Computed values

Al4 B3 Li1 in P3̄m1, no. 164 was studied in r2SCAN, where its energy above the convex hull of competing phases equals 101 meV per atom and its density of states at the Fermi energy equals 0.27 per eV per atom.
Be(N3)Cl in P2/c was studied in r2SCAN+rVV10, where its energy above the convex hull of competing phases equals 298 meV per atom.
Within r2SCAN, N2 Sr1 Ta1 in P6₃/mmc, no. 194 is found to have an energy above the convex hull of competing phases of 144 meV per atom, a cohesive energy of 6.04 eV atom⁻¹ and a density of states at the Fermi energy of 0.35 per eV per atom.
Within r2SCAN, MgPtSi in Pnma is found to have an energy above the convex hull of competing phases of 106 meV per atom and a density of states at the Fermi energy of 0.33 per eV per atom.
Within r2SCAN, B4 Cr1 V1 in R3̄m, no. 166 is found to have an energy above the convex hull of competing phases of 10 meV per atom and a density of states at the Fermi energy of 0.39 per eV per atom.
Within r2SCAN, Mg1 Ni1 P2 in P2₁/c, no. 14 is found to have an energy above the convex hull of competing phases of 171 meV per atom.
Ga4 W1 in Im3̄m, no. 229 was studied in r2SCAN, where its energy above the convex hull of competing phases equals -91 meV per atom and its density of states at the Fermi energy equals 0.04 per eV per atom.
Within r2SCAN, Ca2 N1 P1 Sr1 in Cc, no. 9 is found to have an energy above the convex hull of competing phases of 13 meV per atom.
Within r2SCAN+rVV10, Li1 S2 Sb1 in C2/m, no. 12 is found to have an energy above the convex hull of competing phases of 8 meV per atom.
K3 Li2 P4 Th3 in P3̄m1, no. 164 was studied in r2SCAN+rVV10, where its energy above the convex hull of competing phases equals 40 meV per atom and its density of states at the Fermi energy equals 0.48 per eV per atom.
Within r2SCAN, Mo5 Re3 in P4̄m2, no. 115 is found to have an energy above the convex hull of competing phases of 23 meV per atom.
Zr2Pd in I4/mcm was studied in r2SCAN, where its energy above the convex hull of competing phases equals 15 meV per atom and its density of states at the Fermi energy equals 1.03 per eV per atom.